According to SevenNet-l3i5 (machine-learned potential), W substituting for Mo in MoNbSe4 in P-6m2 (1 in 4) (remark: doubtful: it includes the strain energy of another functional's geometry) has a substitution energy E_sub of 0.34 eV.
According to DFT-PBE, the In2Sn (010) surface in C2/m (d_slab = 6.7 Å) (remark: doubtful: it includes the strain energy of another functional's geometry) has a specific surface energy of 0.28 J/m^2.
According to optB88-vdW, the CrCoCu (100) surface in Imm2 (d_slab = 6.2 Å) (remark: doubtful) has a work function of 4.34 eV.
According to PBE+D3, In3Sn in Fm-3m has an E_form of 0.01 eV/atom.